Q: What does MS0 give for rhombohedral CuMnO₂ in R3̄m (remark: doubtful: it includes the strain energy of another functional's geometry)?
A: The formation energy from the elements is -1.41 eV atom⁻¹.

In the lab, GeS (orthorhombic, Pnma) shows a formation enthalpy of -69 kJ/mol.
Task: estimate the RPA@r²SCAN result for orthorhombic GeS in Pmma.
Answer: formation energy from the elements -0.33 eV atom⁻¹

Q: What does PBEsol give for MoCu8 in I4/mmm?
A: The formation energy from the elements is 0.16 eV atom⁻¹.

Q: What does SevenNet-l3i5 (machine-learned potential) give for rhombohedral NaRhBr₆ in R3̄?
A: The formation energy from the elements is -0.59 eV atom⁻¹.

Q: What does PBEsol give for orthorhombic HfWTi₂Si₄ in Pmm2?
A: The formation energy from the elements is -0.42 eV atom⁻¹.

Q: What does WC give for MoPt4 in R-3m?
A: The formation energy from the elements is -0.14 eV atom⁻¹.

Q: What does LDA give for trigonal RbNaRhF₆ in P312?
A: The formation energy from the elements is -2.41 eV atom⁻¹.

Task: estimate the LDA result for cubic Pb₂FeNbO₆ in Fm3̄m (remark: not the ground state; doubtful: it includes the strain energy of another functional's geometry).
Answer: formation energy from the elements -2.02 eV atom⁻¹